Crystal, Symmetry, Case, Method, Result
cubic LaAlO₃, -, inner-shell 2p3/2 electrons of Al atoms, hybrid DFT (HSE06), binding energy from the valence band top 70.86 eV
tetragonal BaZrO₃ (barium zirconium oxide), "I4/mcm, tetragonal", inner-shell 1s electrons of O atoms, hybrid DFT (HSE06), binding energy from the valence band top 526.16 eV
triclinic GaAl₃O₆ (gallium aluminum oxide), "P1̄, triclinic", "inner-shell 2p electrons of Ga atoms, reference: gallium, in space group 64", DFT (r2SCAN), binding energy from the valence band top 1115.75 eV; binding energy shift -0.65 eV; initial state part of the shift -3.05 eV; screening part of the shift 2.40 eV
SrAl4O7, C2/c, "Sr 3d core level, reference: strontium, in space group 225", DFT (r2SCAN), binding energy from the valence band top 131.71 eV; binding energy shift -2.49 eV; initial state part of the shift -4.75 eV; screening part of the shift 2.26 eV
tetragonal VMoO₅ (vanadium molybdenum oxide), "P4/n, tetragonal", inner-shell 3d5/2 electrons of Mo atoms, r2SCAN+U, binding energy from the valence band top 231.34 eV
monoclinic Sn₅O₆ (tin oxide), "P2₁/c, monoclinic", "inner-shell 1s electrons of O atoms, reference: IrO2, in space group 136", DFT (r2SCAN), binding energy from the valence band top 529.43 eV; binding energy shift -0.57 eV; initial state part of the shift -1.72 eV; screening part of the shift 1.15 eV
chalcopyrite ZnSiAs2, I-42d, Zn 2p3/2 core level, hybrid DFT (HSE06), binding energy from the valence band top 1018.53 eV
orthorhombic SrGaO(BO₃), "Pccn, orthorhombic", inner-shell 2p3/2 electrons of Ga atoms, hybrid DFT (HSE06), binding energy from the valence band top 1111.97 eV
trigonal BaZnO₂ (barium zinc oxide), "P3₁21, trigonal", "inner-shell 1s electrons of O atoms, reference: IrO2, in space group 136", DFT (r2SCAN), binding energy from the valence band top 528.02 eV; binding energy shift -1.98 eV; initial state part of the shift -3.36 eV; screening part of the shift 1.38 eV
layered perovskite Sr₂Nb₂O₇, "Cmc2₁, orthorhombic", "inner-shell 3d electrons of Nb atoms, reference: niobium, in space group 229", DFT (r2SCAN), binding energy from the valence band top 204.64 eV; binding energy shift 2.34 eV; initial state part of the shift 0.43 eV; screening part of the shift 1.91 eV
AgAlSi2O6, C2/c, Ag 3d5/2 core level, hybrid DFT (HSE06), binding energy from the valence band top 364.57 eV
Gd₂Ti₂O₇ pyrochlore, -, inner-shell 1s electrons of O atoms, hybrid DFT (HSE06), binding energy from the valence band top 526.30 eV